| Crystal | System | Method | Remark | QTAIM charge of the Hf atom [e] | Overall QTAIM (Bader) charge of the ligands [e] | Outward movement of the Hf atom [Å] | Bond length from the Hf atom to its nearest bonded surface atom [Å] | CN of Hf to the surface (remaining bonds, excluding ligands) |
|---|---|---|---|---|---|---|---|---|
| F-terminated m-HfO2(-111) (18.3 F nm⁻²) | top Hf atom (originally bonded to 6 F; already out on the surface, 6.3 Å from its lattice site) carrying 4 HCOO (the surface has 4 F fewer), 1.31 nm² cell of a rebuilt version of the surface | r2SCAN+rVV10 | the surface has many rebuilt forms, and lower ones may exist; the surface is metastable, as it has a lower form | 2.85 | -2.72 | 0.37 | 2.13 | 1 |